Calculated properties

Au4In2Pd in Cmmm
functional: r²SCAN
number of 5p electrons per indium atom in filled states: 2.1
normalized first moment of the occupied In 5p projected density of states about EF: -4.01 eV

B2C8N8Zn in P-3m1
functional: r2SCAN+rVV10
number of 3d electrons per zinc atom in filled states: 10
VBM-referenced center of mass of the occupied Zn 3d partial DOS: -2.78 eV
number of 2p electrons per boron atom in filled states: 2.3
VBM-referenced center of mass of the occupied B 2p partial DOS: -5.03 eV
number of 2p electrons per carbon atom in filled states: 2.5
VBM-referenced center of mass of the occupied C 2p partial DOS: -2.35 eV

BrF3Ru in Cmmm
functional: r2SCAN+rVV10
number of 4d electrons per ruthenium atom in filled states: 5.9
VBM-referenced center of mass of the occupied Ru 4d partial DOS: -3.05 eV
number of 4p electrons per bromine atom in filled states: 5.0
VBM-referenced center of mass of the occupied Br 4p partial DOS: -2.85 eV
number of 2p electrons per fluorine atom in filled states: 5.5
VBM-referenced center of mass of the occupied F 2p partial DOS: -4.03 eV

AuCa2NSr in P4/mmm
functional: r²SCAN
number of 5d electrons per gold atom in filled states: 9.9
normalized first moment of the occupied Au 5d projected density of states about EF: -4.44 eV
number of 2p electrons per nitrogen atom in filled states: 4.9
normalized first moment of the occupied N 2p projected density of states about EF: -1.93 eV